Calculations on the reaction HfCl4 → HfCl3* + Cl* at a full inhibitor layer of phenylphosphonic acid (bound by PhPO3H2 → PC6H6O3* + ½ H2; 4.7 per nm²), less one molecule per cell, on bare Cu(111) (1.48 nm² cell) with r2SCAN+rVV10 (remark: the inhibitors move aside, over an unknown barrier) yield a Bader net atomic charge of the reacting Cu at the saddle point of 0.12 e, a Bader net atomic charge of the reacting Hf at the saddle point of 2.57 e and a Bader net atomic charge of the reacting Cl at the saddle point of -0.58 e.